BaPdAlSi2 [I-4m2], (1 0 0) facet, 8.6 Å film by r²SCAN+rVV10 → E_vac − EF 3.6 eV